DFT results

When the reaction Si-H* + AlMe2(OiPr) → Si-AlMe(OiPr)* + CH4 (ligand exchange on a hydrogen-ended surface) on H-terminated Si(111) (one H per surface Si atom) (1.15 nm² surface cell) is calculated with transition-state theory on r2SCAN+rVV10 (remark: not checked against measurements), the base-10 logarithm of the forward reaction rate constant (s⁻¹) from the adsorbed complex at 100 °C is -3.0, the base-10 logarithm of the forward reaction rate constant (s⁻¹) from the adsorbed complex at 200 °C is 0.0, the base-10 logarithm of the forward reaction rate constant (s⁻¹) from the adsorbed complex at 300 °C is 2.0 and the base-10 logarithm of the forward reaction rate constant (s⁻¹) from the adsorbed complex at 400 °C is 3.4.

When the reaction Ge2H6(g) → Ge2H5* + H* (dissociative adsorption) at the two atoms of one dimer (bare Ge and bare Ge) on H/Si(001)-(2×1), H-covered everywhere but the reaction site (surface cell area 2.36 nm²) is calculated with transition-state theory on ωB97M-V//r2SCAN+rVV10 (remark: r2SCAN+rVV10 missed its lab check on barriers), the log10 of the surface reaction rate constant in s⁻¹, starting from the adsorbed state, at 800 °C is 9.1 and the log10 of the surface reaction rate constant in s⁻¹, starting from the adsorbed state, at 1000 °C is 9.6.